DFT (PBE) predicts that a (110) slab of AlGaTaSc (space group Pmm2, orthorhombic) (4.7-Å-thick slab) (remark: doubtful: it includes the strain energy of another functional's geometry) has a surface energy σ of 1.40 J/m².

DFT (PBEsol) gives neutral iridium on the rhenium site (Ir_Re) (site 1 of 2) in IrRe₃ (space group I4/mmm, tetragonal) (32 atoms/cell) an average DOS within approximately ±0.4 eV of the Fermi level of 0.777 states/eV per atom.

DFT-LDA gives a neutral Ti vacancy in TiSSe (space group P3m1) (27-atom cell, from the pure elements) a defect formation enthalpy ΔH_f of 6.19 eV.

PBEsol+D3 gives Ga₂CaSi₂ (space group I4/mmm, tetragonal) a calculated E_gap of 0.00 eV.

DFT (PBEsol) gives ordered NaZnAs₀.₂₅P₀.₂₅Sb₀.₅ (space group I4mm, tetragonal) a crystallographic density D_x of 4.528 g/cm³, an average nearest-neighbor distance of 2.741 Å, a unit-cell parameter a of 5.976 Å, a c-axis length of 14.43 Å, an average distance d_avg from As to the 4 nearest atoms of 2.614 Å and an average distance d_avg from P to the 4 nearest atoms of 2.511 Å.

DFT (PBEsol) gives a (001) slab of SnHfO₄ (space group P2₁/c, monoclinic) (8.1-Å-thick slab) (remark: doubtful: it includes the strain energy of another functional's geometry) a surface energy σ of 1.54 J/m².

DFT-LDA predicts that ordered WAsI₀.₇₅Br₀.₂₅ (space group Pm, monoclinic) (remark: doubtful: it includes the strain energy of another functional's geometry) has a formation energy referenced to the Pm phases of WAsI and WAsBr of -5.150 meV per atom.

PET-OMAD-S+D3(BJ) (machine-learned potential) gives a freestanding sheet of GaS (gallium(II) sulfide) (space group R-3m, rhombohedral) (1L) a cleaving energy of 0.45 J/m².

r2SCAN meta-GGA gives K2Pb2Si2O7 (space group P-3) a calculated minimum direct band gap of 3.707 eV.

PBE+D4 gives AuAg₃As₄O₁₂ (space group C2, monoclinic) (remark: doubtful) a direction-averaged hole mass m_h (harmonic mean) of 5.079 m0.

PET-OMat-S+D3(BJ) (machine-learned potential) gives a freestanding sheet of GaSBr (space group Pmmn, orthorhombic) (number of layers: 2) a cleaving energy of 0.26 J/m².

LAK gives a freestanding sheet of GeBiSbTe₄ (space group R3m, rhombohedral) (1L) (remark: doubtful) a CBM depth below vacuum of 4.47 eV.